[r²SCAN] MgHg2ZnO4 in Cm: ρ = 8.038 g cm⁻³, average distance from each atom to its closest neighbor = 2.019 Å, a = 11.24 Å, unit cell dimension b = 3.353 Å, length of lattice vector c = 6.163 Å, cell angle beta (conventional cell) = 99.25 deg
[HSE06] PbGaAlO4 in P4/nbm: ρ = 5.897 g cm⁻³, average distance from each atom to its closest neighbor = 1.917 Å, a = 6.371 Å, length of lattice vector c = 5.105 Å, mean distance between the oxygen site and the 2 closest atoms = 1.823 Å
[r²SCAN] MgZn5Se6 in P3m1, no. 156: ρ = 4.899 g cm⁻³, average distance from each atom to its closest neighbor = 2.460 Å, a = 4.034 Å, length of lattice vector c = 19.84 Å, mean distance between the selenium site and the 4 closest atoms = 2.474 Å
[r²SCAN] Ti5VAl2C4 in P-3m1, no. 164: ρ = 4.387 g cm⁻³, average distance from each atom to its closest neighbor = 2.216 Å, a = 3.052 Å, length of lattice vector c = 18.41 Å, mean distance between the vanadium site and the 6 closest atoms = 2.127 Å
[r²SCAN] Pb3GeSe4 in P4/mmm, no. 123: ρ = 7.520 g cm⁻³, average distance from each atom to its closest neighbor = 2.942 Å, a = 4.291 Å, length of lattice vector c = 12.11 Å, mean distance between the germanium site and the 6 closest atoms = 2.976 Å
[r²SCAN] Be3P2 in P63/mmc, no. 194: ρ = 2.163 g cm⁻³, average distance from each atom to its closest neighbor = 2.146 Å, a = 3.598 Å, length of lattice vector c = 12.18 Å, first-shell ⟨d⟩ at the P site = 2.191 Å; vs measured: Be3P2 (cubic, anti-Mn2O3 type, Ia-3): density = 2.25 g/cm³ (298 K)
[PBEsol] HgSc4Sb4S in R3m: ρ = 4.564 g cm⁻³, average distance from each atom to its closest neighbor = 2.712 Å, a = 4.498 Å, length of lattice vector c = 56.03 Å, mean distance between the scandium site and the 4 closest atoms = 2.786 Å
[r²SCAN] MgPb4Se2Te3 in R3m, no. 160: ρ = 5.711 g cm⁻³, average distance from each atom to its closest neighbor = 2.921 Å, a = 4.499 Å, length of lattice vector c = 69.37 Å, mean distance between the lead site and the 4 closest atoms = 3.082 Å
[r²SCAN] ZrSi2CGe2 in Imm2, no. 44: ρ = 4.498 g cm⁻³, average distance from each atom to its closest neighbor = 2.180 Å, a = 3.234 Å, unit cell dimension b = 3.870 Å, length of lattice vector c = 17.97 Å, mean distance between the zirconium site and the 2 closest atoms = 2.192 Å
[r²SCAN] LiNbOsSn in F-43m, no. 216: ρ = 10.71 g cm⁻³, average distance from each atom to its closest neighbor = 2.741 Å, a = 6.329 Å, mean distance between the tin site and the 8 closest atoms = 2.741 Å
[r²SCAN] Ti2C in P-3m1: ρ = 4.491 g cm⁻³, average distance from each atom to its closest neighbor = 2.113 Å, a = 3.059 Å, length of lattice vector c = 4.915 Å, shortest distance between titanium and a neighbouring atom = 2.113 Å
[r²SCAN] ZrNb2Mo in P4/mmm, no. 123: ρ = 8.357 g cm⁻³, average distance from each atom to its closest neighbor = 2.833 Å, a = 3.250 Å, length of lattice vector c = 7.015 Å, mean distance between the niobium site and the 13 closest atoms = 3.020 Å